DFT results

Experiment gives SnO2 (P42/mnm) an electron affinity of 4.8 eV.
Q: What does LDA give for the (001) surface plane of rutile tin(IV) oxide [P4_2/mnm] (slab thickness = 4.8 Å)?
A: The electron affinity is 6.11 eV.

Q: What does r2SCAN+D3(BJ)-ATM give for the (110) surface plane of tetragonal BSbO4 [I4_1/amd] (slab thickness = 8.9 Å)?
A: The electron affinity is 6.30 eV.

Q: What does r2SCAN give for lanthanum at the strontium position in tetragonal Sr2ZrTiO6 [I4/m] (1-in-6 replacement)?
A: The substitution energy is -0.32 eV.

Task: estimate the PBEsol result for monoclinic In4AlGaAs6 [Cm].
Answer: mean distance from Ga to its 4 nearest neighbours 2.481 Å and mean distance from Al to its 4 nearest neighbours 2.474 Å